DFT results

BeS3Zn2 (space group P3m1, #156) by PET-MAD-S 1.6 (machine-learned potential) -> elastic constant C44 37.61 GPa, Poisson's ratio (Hill average) 0.280, longitudinal speed of sound in a polycrystal 6.086 km/s, transverse speed of sound in a polycrystal 3.365 km/s, elastic Debye temperature 427.0 K
GeSiO4 (space group Cmmm), Ga substituting for Ge, 1 in 4 by r2SCAN -> calculated widest gap near the Fermi level 4.115 eV, calculated gap between filled and empty levels 0.000 eV
C2FSc3(11-20) surface (space group P-3m1, #164), 8.3 Å thin film by HSE06 -> calculated band gap 1.11 eV
BiNa2O4Sb(100) surface (space group C2, #5), 5.9 Å thin film by MACE-MPA-0 (machine-learned potential) -> surface energy 0.44 J/m2